First-principles data

Within DFT (PBEsol), hafnium interstitial migration in zinc-blende boron arsenide (path: the lowest for long-range travel, charge +2) (remark: not checked against measurements) is found to have an activation barrier for hopping of 2.46 eV, a migration volume ΔV_m = ∂E_m/∂P of 3.0 Å^3, a dE_m/dε for in-plane biaxial strain, (001) plane (ε > 0 in tension, min. over orientations) of -65 meV/%, a biaxial strain sensitivity of the activation energy for migration, (001) plane, tension positive, signed maximum over orientations of 13 meV/%, a (∂E_m/∂ε)_min over orientations, uniaxial stress along [110], tension positive of -204 meV/% and a (∂E_m/∂ε)_max over orientations, uniaxial stress along [110], tension positive of 140 meV/%.

Within optB86b-vdW on r²SCAN geometries, vacancy-assisted gallium migration in purple plague (No. 225) (replacing aluminum, with an aluminum-site vacancy as its partner) (remark: not checked against measurements; activation energies built on it missed their lab check) is found to have a migration barrier in all three dimensions of 0.91 eV and an E_saddle,max (solute hops) − E_min (solute–vacancy pair) of 0.66 eV.